DFT results

Formula & System & Functional & Remark & C_Q(¹⁷O) [MHz] & Electric-field-gradient (EFG) asymmetry η \\
\hline
amorphous InGaZnO4 & O atom (bonded to 2 Ga and 1 Zn; 2.85 Å from the defect) at interstitial H (charge +1; as a hydroxyl; nearest metals In at 2.4 Å, Zn at 2.5 Å, Zn at 2.6 Å, In at 2.6 Å and Ga at 2.7 Å) & r²SCAN & such values missed their lab check; a learned potential made the glass & 5.28 & 0.80 \\